{"compound": "gaseous Ru(vtms)(CO)4", "system": "name: tetracarbonyl(vinyltrimethylsilane)ruthenium", "method": "ωB97X-D3(BJ)", "smallest ruthenium–carbon internuclear separation (central atom to ligand) [angstrom]": 1.935, "maximum Ru–C distance (central atom to ligand) [angstrom]": 2.213, "smallest ∠(C–Ru–C) [deg]": 90, "∠(C–Ru–C)_max [deg]": 176, "smallest C-Ru-vtms angle [degrees]": 86, "largest C-Ru-vtms angle [degrees]": 126}